Simulation summary

compound  symmetry  system  functional  lattice parameter a [Å]  unit-cell parameter b [Å]  lattice constant c [Å]  average nearest-neighbor distance at the 4-coordinate dopant site [Å]  relative variation of the volume per atom [%]
ordered Cd₀.₂₅Zn₀.₇₅Se  #25  indium on the zinc site (site 2 of 2), on 1 of 12 sublattice sites  r2SCAN meta-GGA  4.110  8.273  5.837  2.695  2.829